First-principles data

1. amorphous Ga-Zn-O with Ga:Zn = 1:1, Zn atom (bonded to 3 O; 2.98 Å from the defect) at an O vacancy (charge +2; the missing O was bonded to 2 Ga and 1 Zn; nearest metals Ga at 3.0 Å, Zn at 3.0 Å, Ga at 3.0 Å, Ga at 3.0 Å and Ga at 3.7 Å): r2SCAN (remark: not checked against measurements; a learned potential made the glass; includes a lasting rearrangement of the glass; without the cell's charged background, about 0.2 eV higher per unit of positive charge; with the core hole its sign may differ) initial-state chemical shift of the Zn 1s binding energy from its mean in the defect-free film 1.03 eV, initial-state chemical shift of the Zn 1s XPS binding energy from the same atom's defect-free value 0.27 eV
2. amorphous In-Zn-O with In:Zn = 1:2, Zn atom (bonded to 4 O; 3.70 Å from the defect) at an O vacancy with one H 3.9 Å away (charge -1; as H on metal; the missing O was bonded to 1 In and 3 Zn; the metals nearest to the vacant site are In at 1.7 Å, Zn at 1.8 Å, In at 2.4 Å, In at 2.5 Å and Zn at 3.2 Å): r2SCAN (remark: not checked against measurements; a learned potential made the glass; it may ionize in a larger cell; metals trap two of the electrons, and in HSE06 such forms are almost never as stable as charge +1; includes a lasting rearrangement of the glass; without the cell's charged background, about 0.2 eV higher per unit of positive charge; with the core hole its sign may differ) initial-state chemical shift of the Zn 1s binding energy from its mean in the defect-free film -0.24 eV, initial-state chemical shift of the Zn 1s XPS binding energy from the same atom's defect-free value -0.12 eV
3. amorphous In-Zn-O with In:Zn = 1:3, Zn atom (bonded to 4 O; 2.48 Å from the defect) at interstitial H (charge -1; as a hydroxyl; nearest metals Zn at 2.5 Å, In at 2.5 Å, Zn at 2.6 Å, In at 2.7 Å and Zn at 2.7 Å): r2SCAN (remark: not checked against measurements; a learned potential made the glass; it may ionize in a larger cell; metals trap two of the electrons, and in HSE06 such forms are almost never as stable as charge +1; without the cell's charged background, about 0.2 eV higher per unit of positive charge; with the core hole its sign may differ) initial-state chemical shift of the Zn 1s binding energy from its mean in the defect-free film 0.10 eV, initial-state chemical shift of the Zn 1s XPS binding energy from the same atom's defect-free value -0.10 eV
4. amorphous Ga-Zn oxide (Ga:Zn = 1:2), Zn atom (bonded to 5 O; to 4 O without the defect; 2.61 Å from the defect) at interstitial H (charge +1; as a hydroxyl; nearest metals Ga at 2.4 Å, Zn at 2.5 Å, Zn at 2.6 Å, Zn at 2.8 Å and Ga at 2.9 Å): r2SCAN (remark: not checked against measurements; a learned potential made the glass; includes a lasting rearrangement of the glass; without the cell's charged background, about 0.2 eV higher per unit of positive charge; with the core hole its sign may differ) initial-state chemical shift of the Zn 1s binding energy from its mean in the defect-free film -0.10 eV, initial-state chemical shift of the Zn 1s XPS binding energy from the same atom's defect-free value 0.12 eV
5. amorphous Ga-Zn-O with Ga:Zn = 2:1, Zn atom (bonded to 5 O; to 6 O without the defect; 3.70 Å from the defect) at interstitial H (charge -1; as a hydroxyl; nearest metals Ga at 2.4 Å, Zn at 2.5 Å, Zn at 2.6 Å, Zn at 2.6 Å and Ga at 2.7 Å): r2SCAN (remark: not checked against measurements; a learned potential made the glass; metals trap two of the electrons; includes a lasting rearrangement of the glass; without the cell's charged background, about 0.2 eV higher per unit of positive charge; with the core hole its sign may differ) initial-state chemical shift of the Zn 1s binding energy from its mean in the defect-free film -0.31 eV, initial-state chemical shift of the Zn 1s XPS binding energy from the same atom's defect-free value 0.09 eV
6. non-crystalline In–Ga–Zn oxide with [In]:[Ga]:[Zn] = 2:1:3, Zn atom (neighbours O at 2.01, 2.01 and 2.08 Å; H at 1.73 Å; nearest metal Zn at 3.05 Å; 1.73 Å from the defect) at an O vacancy holding one H (charge +1; as H on metal; the missing O was bonded to 2 In and 2 Zn; nearest metals Zn at 2.0 Å, In at 2.3 Å, In at 2.3 Å, Zn at 3.0 Å and Zn at 3.1 Å): r2SCAN (remark: not checked against measurements; a learned potential made the glass; without the cell's charged background, about 0.2 eV higher per unit of positive charge; with the core hole its sign may differ) initial-state chemical shift of the Zn 1s binding energy from its mean in the defect-free film 0.82 eV, initial-state chemical shift of the Zn 1s XPS binding energy from the same atom's defect-free value 0.50 eV
7. amorphous Ga-Zn-O with Ga:Zn = 1:5, Zn atom (bonded to 4 O; 3.24 Å from the defect) at interstitial H (charge +1; as a hydroxyl; nearest metals Zn at 2.4 Å, Zn at 2.6 Å, Zn at 3.1 Å, Ga at 3.1 Å and Zn at 3.1 Å): r2SCAN (remark: not checked against measurements; a learned potential made the glass; without the cell's charged background, about 0.2 eV higher per unit of positive charge; with the core hole its sign may differ) initial-state chemical shift of the Zn 1s binding energy from its mean in the defect-free film -0.28 eV, initial-state chemical shift of the Zn 1s XPS binding energy from the same atom's defect-free value 0.12 eV
8. non-crystalline In–Ga–Zn oxide with [In]:[Ga]:[Zn] = 1:3:6, Zn atom (bonded to 3 O and 1 H; to 5 O without the defect; 1.70 Å from the defect) at interstitial H (charge -1; as H on metal; nearest metals Zn at 1.7 Å, Zn at 1.7 Å, Ga at 2.9 Å, Zn at 3.1 Å and Ga at 3.4 Å): r2SCAN (remark: not checked against measurements; a learned potential made the glass; usually not the lowest form at this charge; without the cell's charged background, about 0.2 eV higher per unit of positive charge; with the core hole its sign may differ) initial-state chemical shift of the Zn 1s binding energy from its mean in the defect-free film 0.38 eV, initial-state chemical shift of the Zn 1s XPS binding energy from the same atom's defect-free value 0.27 eV